- the reaction SiH3CH3* → CH3* + SiH3* on Si-terminated PtSi(011) (axes b < a < c) precovered with 3.8 CH3 per nm², 1.58 nm² cell: RPBE//rev-vdW-DF2 (remark: not checked against measurements) reaction energy at infinite separation of the adsorbed species -1.12 eV
- Br-terminated Ge(100)-(2×1) (one Br per dimer atom), etch step (*Ge)2GeBr2 + H2O(g) → (*Ge)GeBr2(OH) + *GeH (H2O breaking the Ge-Ge back bond; once the site has reacted with 1 Br2), 1.28 nm² surface cell: HSE06-D3(BJ)//r2SCAN+rVV10 (remark: not checked against measurements; includes the strain of a crowded layer; one ligand starts as a bridge to another atom; other bonds change too) ΔE_rxn from isolated reactants to product -0.33 eV
- surface reaction CH3CCH3* → CH3CCH2* + H* over η2-CuAl(001) (Al/Cu termination, b < c < a setting): rev-vdW-DF2 (remark: not checked against measurements) reaction energy at infinite separation of the adsorbed species 0.19 eV
- the reaction IrO(cod)* → IrO* + cod* on Ir(100), cod: 1,5-cyclooctadiene: RPBE//rev-vdW-DF2 (remark: this method puts whole depositions too far uphill) reaction energy at infinite separation of the adsorbed species -0.57 eV